Computed values

Sn₂Cs₃Cl₇ (I4/mmm, #139) was studied in r2SCAN+rVV10, where its electron mass m* in the basal (ab) plane equals 0.23 m0 and its effective electron mass in the c direction equals 7.7 m0. Within r2SCAN+U, ScCeNaCl₆ (C2/c, #15) is found to have an effective electron mass in the a direction of 9.6 m0. Within r2SCAN+rVV10, LiB₂N₂H₁₁ (P2₁/c, #14) is found to have an electron mass in a direction 12° away from the perpendicular to the b–c plane of 1.1 m0, a b-axis electron effective mass of 1.2 m0 and an electron m* at 12° relative to the c axis of 2.3 m0. Na5CoO4 (Pbca) was studied in r2SCAN+U, where its effective electron mass in the a direction equals 17 m0. Y3InO6 (Cmc21) was studied in r²SCAN, where its effective electron mass in the c direction equals 0.41 m0, its b-axis electron effective mass equals 0.55 m0 and its effective electron mass in the a direction equals 0.59 m0. Within r2SCAN+rVV10, C₁₁H₁₂O₂ (P-1, #2) is found to have an electron effective mass along a direction 6° from [1−1−1] of 1.7 m0 and an electron effective mass along a direction 13° from [1−11] of 6.9 m0. FeNaF₃ (Pnma, #62) was studied in r2SCAN+U, where its b-axis electron effective mass equals 0.54 m0, its effective electron mass in the c direction equals 0.55 m0 and its effective electron mass in the a direction equals 0.58 m0. Lu₂PbSe₄ (Pnma, #62) was studied in r2SCAN+rVV10, where its effective electron mass in the a direction equals 0.70 m0, its b-axis electron effective mass equals 0.71 m0 and its effective electron mass in the c direction equals 1.1 m0.